DFT results

lithium iron arsenide (LiFeAs) (P-62m) by GGA-PBE -> calculated band gap 0.0 eV
Cs3MgBr5 (I4/mcm) by HSE -> calculated band gap 5.2 eV